gaseous RuBr2(CO)⁺, quartet, cation of: dibromo(carbonyl)ruthenium
functional: ωB97X-D3(BJ)
remark: a ground state's spin is unsure
Ru–Br distance (center to ligand): 2.297 Å
distance between the ruthenium and carbon atoms: 1.919 Å
Br–Ru–Br interatomic angle: 171 °
Br-Ru-C bond angle: 94 °